Simulation summary

At the PBEsol level, ScTa3 (Fm-3m, cubic) shows a volume of 18.3 Å³/atom.
At the PET-MAD-S 1.6 (machine-learned potential) level, In2Cu2BiSb (P-4m2, tetragonal) shows a volume of 22.9 Å³/atom.
At the PBEsol level, Ga4AlBAs6 (P3m1) shows a volume of 21.5 Å³/atom.
According to PET-OMAD-S (machine-learned potential), Al3Mo2Cu (P4/mmm) (+1% biaxial strain in the (001) plane) has a volume of 14.8 Å³/atom.